First-principles data

| Crystal | System | Functional | Remark | Result |
|---|---|---|---|---|
| a-InGaZnO (In:Ga:Zn = 4:2:3) with one O atom replaced by F | O site originally coordinated by Zn (2.08 Å) and three In (2.11, 2.18 and 2.21 Å) | HSE06 (relaxed in HSE06) | a learned potential made the glass; not checked against measurements; one site in one model | ΔE for filling V_O with ½F2 (q = 0 → +1, EF = E_CBM, negative if favorable) -4.65 eV; ΔE for filling V_O with ½F2 (q = +2 → +1, EF = E_CBM, negative if favorable) -4.58 eV |
| N on O's site in amorphous In-Ga-Zn oxide (In:Ga:Zn = 1:3:2) | at an O site originally bonded to Ga at 1.82 Å, Ga at 1.88 Å, Zn at 1.94 Å | DD-PBE0 | a learned potential made the glass; not checked against measurements, and a related check on crystals missed; one site in one model | ΔE for filling V_O with ½N2 (q = 0 → -1, EF = E_CBM, negative if favorable) -0.41 eV; ΔE for filling V_O with ½N2 (q = +2 → -1, EF = E_CBM, negative if favorable) -2.74 eV |
| fluorine incorporated in place of oxygen in the amorphous InGaZnO4 network | O site coordinated by one Ga (1.90 Å), one Zn (2.13 Å) and two In (2.18, 2.25 Å) in the pristine host | DD-PBE0 | a learned potential made the glass; not checked against measurements; one site in one model | ΔE for filling V_O with ½F2 (q = 0 → +1, EF = E_CBM, negative if favorable) -4.15 eV; ΔE for filling V_O with ½F2 (q = +2 → +1, EF = E_CBM, negative if favorable) -5.03 eV |
| fluorine incorporated in place of oxygen in the amorphous In2O3 network | in place of an O atom that was bonded to four In atoms at 2.10, 2.18, 2.21 and 2.22 Å | r²SCAN | a learned potential made the glass; not checked against measurements; one site in one model | ΔE for filling V_O with ½F2 (q = +2 → +1, EF = E_CBM, negative if favorable) -3.21 eV |
| N on O's site in amorphous In-Ga-Zn oxide (In:Ga:Zn = 10:1:1) | at an O site originally bonded to In at 2.15 Å, In at 2.15 Å, In at 2.21 Å, In at 2.21 Å | HSE | a learned potential made the glass; not checked against measurements, and a related check on crystals missed; one site in one model | ΔE for filling V_O with ½N2 (q = 0 → -1, EF = E_CBM, negative if favorable) 0.18 eV; ΔE for filling V_O with ½N2 (q = +2 → -1, EF = E_CBM, negative if favorable) -0.12 eV |
| a-InGaZnO (In:Ga:Zn = 1:4:1) with one O atom replaced by F | O site with Ga–O = 1.82 Å, Zn–O = 1.96 Å and In–O = 2.08 Å before defect formation | DD-PBE0 | a learned potential made the glass; not checked against measurements; one site in one model | ΔE for filling V_O with ½F2 (q = 0 → +1, EF = E_CBM, negative if favorable) -3.34 eV; ΔE for filling V_O with ½F2 (q = +2 → +1, EF = E_CBM, negative if favorable) -5.98 eV |
| a-InGaZnO (In:Ga:Zn = 5:1:6) with one O atom replaced by Cl | at the oxygen site whose three bonds to indium measured 2.14, 2.20 and 2.21 Å before defect formation | HISS | a learned potential made the glass; not checked against measurements; one site in one model | ΔE for filling V_O with ½Cl2 (q = 0 → +1, EF = E_CBM, negative if favorable) -1.50 eV; ΔE for filling V_O with ½Cl2 (q = +2 → +1, EF = E_CBM, negative if favorable) -1.71 eV |
| a-InGaZnO (In:Ga:Zn = 1:3:6) with one O atom replaced by F | in place of an O atom that was bonded to four Zn atoms at 1.93, 1.98, 2.00 and 2.11 Å | HSE | a learned potential made the glass; not checked against measurements; one site in one model | ΔE for filling V_O with ½F2 (q = 0 → +1, EF = E_CBM, negative if favorable) -4.21 eV; ΔE for filling V_O with ½F2 (q = +2 → +1, EF = E_CBM, negative if favorable) -5.36 eV |
| Cl on O's site in amorphous In-Zn oxide (In:Zn = 2:1) | at an O site originally bonded to In at 2.11 Å, In at 2.14 Å, In at 2.16 Å, Zn at 2.39 Å | HSE06 (relaxed in HSE06) | a learned potential made the glass; not checked against measurements; one site in one model | ΔE for filling V_O with ½Cl2 (q = 0 → +1, EF = E_CBM, negative if favorable) -2.20 eV; ΔE for filling V_O with ½Cl2 (q = +2 → +1, EF = E_CBM, negative if favorable) -0.36 eV |
| N on O's site in amorphous In-Ga oxide (In:Ga = 1:2) | mean over 4 sites with 2 In + 1 Ga around the replaced O | HSE | a learned potential made the glass; not checked against measurements, and a related check on crystals missed | ΔE for filling V_O with ½N2 (q = 0 → -1, EF = E_CBM, negative if favorable) 0.25 eV; ΔE for filling V_O with ½N2 (q = +2 → -1, EF = E_CBM, negative if favorable) -0.76 eV |
| a-InGaZnO (In:Ga:Zn = 5:1:3) with one O atom replaced by F | O site, originally CN = 4 with r(Zn–O) = 1.91, 1.98 Å and r(In–O) = 2.29, 2.50 Å | HISS | a learned potential made the glass; not checked against measurements; one site in one model; includes a lasting rearrangement of the glass | ΔE for filling V_O with ½F2 (q = 0 → +1, EF = E_CBM, negative if favorable) -5.77 eV; ΔE for filling V_O with ½F2 (q = +2 → +1, EF = E_CBM, negative if favorable) -5.04 eV |
| N on O's site in amorphous In-Ga-Zn oxide (In:Ga:Zn = 3:1:2) | at an O site originally bonded to In at 2.10 Å, In at 2.18 Å, In at 2.21 Å, In at 2.27 Å | r²SCAN | a learned potential made the glass; not checked against measurements, and a related check on crystals missed; one site in one model | ΔE for filling V_O with ½N2 (q = 0 → -1, EF = E_CBM, negative if favorable) 0.43 eV; ΔE for filling V_O with ½N2 (q = +2 → -1, EF = E_CBM, negative if favorable) 1.26 eV |
| amorphous indium gallium oxide (3:1 In:Ga) with one O replaced by F | O site with d(O–Ga) = 1.82 Å and d(O–In) = 2.23, 2.24 Å in the defect-free cell | HISS | a learned potential made the glass; not checked against measurements; one site in one model | ΔE for filling V_O with ½F2 (q = 0 → +1, EF = E_CBM, negative if favorable) -4.48 eV; ΔE for filling V_O with ½F2 (q = +2 → +1, EF = E_CBM, negative if favorable) -5.41 eV |
| amorphous indium gallium oxide (1:1 In:Ga) with one O replaced by N | at the oxygen site whose three bonds to gallium measured 1.85, 1.88 and 2.04 Å before defect formation | HSE06 (relaxed in HSE06) | a learned potential made the glass; not checked against measurements, and a related check on crystals missed; one site in one model | ΔE for filling V_O with ½N2 (q = 0 → -1, EF = E_CBM, negative if favorable) -0.25 eV; ΔE for filling V_O with ½N2 (q = +2 → -1, EF = E_CBM, negative if favorable) -0.08 eV |
| chlorine incorporated in place of oxygen in the amorphous Ga2O3 network | at the oxygen site whose three bonds to gallium measured 1.83, 1.91 and 1.92 Å before defect formation | HSE06 (relaxed in HSE06) | a learned potential made the glass; not checked against measurements; one site in one model | ΔE for filling V_O with ½Cl2 (q = 0 → +1, EF = E_CBM, negative if favorable) -0.90 eV; ΔE for filling V_O with ½Cl2 (q = +2 → +1, EF = E_CBM, negative if favorable) -2.31 eV |
| amorphous indium gallium oxide (2:1 In:Ga) with one O replaced by Cl | mean of the values at the individual sites | r²SCAN | a learned potential made the glass; not checked against measurements; only 4 of 8 sites gave a value; the sites that gave a value needn't be typical | ΔE for filling V_O with ½Cl2 (q = 0 → +1, EF = E_CBM, negative if favorable) -2.21 eV; ΔE for filling V_O with ½Cl2 (q = +2 → +1, EF = E_CBM, negative if favorable) -1.10 eV |
| a-InGaZnO (In:Ga:Zn = 3:1:1) with one O atom replaced by N | in place of an O atom that was bonded to four In atoms at 2.12, 2.24, 2.34 and 2.37 Å | HISS | a learned potential made the glass; not checked against measurements, and a related check on crystals missed; one site in one model | ΔE for filling V_O with ½N2 (q = 0 → -1, EF = E_CBM, negative if favorable) 0.22 eV; ΔE for filling V_O with ½N2 (q = +2 → -1, EF = E_CBM, negative if favorable) 0.82 eV |
| amorphous gallium zinc oxide (1:5 Ga:Zn) with one O replaced by N | O site originally coordinated by Ga (1.84 Å) and three Zn (1.96, 2.06 and 2.15 Å) | r²SCAN | a learned potential made the glass; not checked against measurements, and a related check on crystals missed; one site in one model | ΔE for filling V_O with ½N2 (q = 0 → -1, EF = E_CBM, negative if favorable) -0.15 eV; ΔE for filling V_O with ½N2 (q = +2 → -1, EF = E_CBM, negative if favorable) -1.24 eV |
| amorphous indium gallium oxide (1:5 In:Ga) with one O replaced by Cl | at the oxygen site bound to gallium at 1.87 and 1.89 Å and to indium at 2.13 Å before defect formation | DD-PBE0 | a learned potential made the glass; not checked against measurements; one site in one model; includes a lasting rearrangement of the glass | ΔE for filling V_O with ½Cl2 (q = 0 → +1, EF = E_CBM, negative if favorable) -1.33 eV |
| N on O's site in amorphous In-Zn oxide (In:Zn = 1:3) | at an O site originally bonded to Zn at 1.95 Å, Zn at 1.98 Å, Zn at 2.01 Å, In at 2.22 Å | HSE06 (relaxed in HSE06) | a learned potential made the glass; not checked against measurements, and a related check on crystals missed; one site in one model | ΔE for filling V_O with ½N2 (q = 0 → -1, EF = E_CBM, negative if favorable) -0.38 eV |
| a-InGaZnO (In:Ga:Zn = 2:1:3) with one O atom replaced by F | at an O site originally bonded to Ga at 1.84 Å, Zn at 2.00 Å, Ga at 2.15 Å, In at 2.18 Å | DD-PBE0 | a learned potential made the glass; not checked against measurements; one site in one model | ΔE for filling V_O with ½F2 (q = 0 → +1, EF = E_CBM, negative if favorable) -4.05 eV; ΔE for filling V_O with ½F2 (q = +2 → +1, EF = E_CBM, negative if favorable) -4.51 eV |
| a-InGaZnO (In:Ga:Zn = 3:2:1) with one O atom replaced by F | at the oxygen site whose three bonds to indium measured 2.08, 2.13 and 2.27 Å before defect formation | HSE | a learned potential made the glass; not checked against measurements; one site in one model | ΔE for filling V_O with ½F2 (q = 0 → +1, EF = E_CBM, negative if favorable) -4.19 eV; ΔE for filling V_O with ½F2 (q = +2 → +1, EF = E_CBM, negative if favorable) -4.78 eV |
| amorphous gallium zinc oxide (5:1 Ga:Zn) with one O replaced by F | at the oxygen site whose three bonds to gallium measured 1.87, 1.93 and 1.95 Å before defect formation | DD-PBE0 | a learned potential made the glass; not checked against measurements; one site in one model; includes a lasting rearrangement of the glass | ΔE for filling V_O with ½F2 (q = 0 → +1, EF = E_CBM, negative if favorable) -3.73 eV; ΔE for filling V_O with ½F2 (q = +2 → +1, EF = E_CBM, negative if favorable) -5.59 eV |
| a-InGaZnO (In:Ga:Zn = 1:1:2) with one O atom replaced by N | at the oxygen site bound to gallium at 1.84 and 1.88 Å and to zinc at 1.97 Å before defect formation | r²SCAN | a learned potential made the glass; not checked against measurements, and a related check on crystals missed; one site in one model | ΔE for filling V_O with ½N2 (q = 0 → -1, EF = E_CBM, negative if favorable) -0.08 eV; ΔE for filling V_O with ½N2 (q = +2 → -1, EF = E_CBM, negative if favorable) 0.84 eV |